| formula | space group | case | theory | result | measured |
|---|---|---|---|---|---|
| ScTe₅ | #2 | - | r2SCAN meta-GGA | cell volume per atom 35.2 Å3/atom | - |
| Na3Cd5 | I-4m2 | (101) surface | r²SCAN+rVV10 | E_surf 0.43 J m⁻² | - |
| chalcopyrite AlCuTe₂ | - | temperature: 300 | r2SCAN meta-GGA | κL along the highest-κ direction at 300 K (r2SCAN, BTE) 9.91 W/mK; average LTC at 300 K excluding isotope scattering, from r2SCAN Boltzmann transport calculations 10.08 W/mK; Γ_4ph/Γ_total of heat-carrying phonons at 300 K (r2SCAN, BTE) 15.6 %; mean free path above which phonons carry half of the heat at 300 K (Boltzmann transport, r²SCAN) 148.3 nm; aa component of the lattice thermal conductivity tensor at 300 K (BTE with r2SCAN force constants) 9.91 W/mK; b-axis lattice thermal conductivity at 300 K from the Boltzmann transport equation with r2SCAN 9.91 W/mK | thermal conductivity = 0.032 W/(cm K), or 3.2 W/(m K) (chalcopyrite) |
| B₂O₆SrZr | #148 | - | HSE06 hybrid DFT | computed Eg^dir 6.49 eV; computed energy gap including spin-orbit interaction 6.49 eV | - |
| BiInS₃ (101̄) | #11 | - | r²SCAN+rVV10 | E_surf 0.44 J m⁻² | - |
| S₃Sc₂ | #71 | - | r2SCAN meta-GGA | mass per unit volume 2.87 g cm⁻³; cohesive energy Ec 5.57 eV/atom | S3Sc2 (Fddd): density = 2.91 g/cm³, cohesive energy = 5.71 eV per atom (heats of formation) |
| Cu₆Fe₂Ge₃S₁₂Zn | #82 | - | r2SCAN meta-GGA | computed energy band gap 0.56 eV | - |
| AgO₆TaW | #146 | - | r²SCAN+rVV10 | bulk modulus B 144 GPa | - |
| S₄SiZn₂ | #121 | - | Boltzmann equation in r²SCAN | off-diagonal share of the lattice thermal conductivity at 300 K from r2SCAN Boltzmann transport 0.74 %; κph anisotropy ratio (max/min, 300 K, r2SCAN-BTE) 1.38; lowest principal lattice thermal conductivity at 300 K from the phonon Boltzmann equation with r2SCAN force constants 11.87 W/mK; mean phonon Γ/ω at 300 K (r2SCAN BTE) 1.56 %; direction-averaged lattice contribution to the thermal conductivity at 300 K from Boltzmann transport theory at the r2SCAN level 13.38 W/mK | - |
| stannite Cu₂S₄SiZn | - | - | r2SCAN meta-GGA | formation energy from the elements -0.68 eV/atom | - |
| gamma-Nb4N3 | I4/mmm | - | r2SCAN meta-GGA | net magnetization 0.00 μB/atom | - |
| Hf₂N₃Y | #139 | - | r2SCAN meta-GGA | formation energy from the elements -1.90 eV/atom | - |
| PbS₂ | #164 | - | perturbation theory (r²SCAN) | ion-clamped dielectric constant passed to AMSET 13.0 | - |
| wurtzite-derived Mg2SbN3 | Cmc21 | temperature: 300 | Boltzmann equation in PET-MAD, on a structure that the potential relaxed and DFT didn't | average lattice thermal conductivity at 300 K from the Boltzmann transport equation with a machine-learned potential 42.05 W/mK; κL along the highest-κL direction (BTE, MLIP, 300 K) 47.22 W/mK; MLIP-BTE phonon thermal conductivity at 300 K, minimised over all directions 36.39 W/mK; κph anisotropy ratio (max/min, 300 K, MLFF + BTE) 1.30; average lattice thermal conductivity without isotope scattering at 300 K from the Boltzmann transport equation with a machine-learned interatomic potential 43.68 W/mK; average phonon linewidth as a percentage of frequency at 300 K from a BTE calculation with a machine learning potential (MLP) 0.47 % | - |
| Ti3MnCo4 | Im-3m | - | r2SCAN meta-GGA | modulus of rigidity (G) 95 GPa; elastic modulus (E) 239 GPa | - |
| Al₂GaNi₂ (011̄1) | #164 | spin-unpolarized | DFT (PBEsol) | E_surf 1.68 J m⁻² | - |